Within r2SCAN+rVV10, the Pb3 Se1 Te2 (01-11) surface (space group No. 164) is found to have a surface energy of 0.42 J/m^2.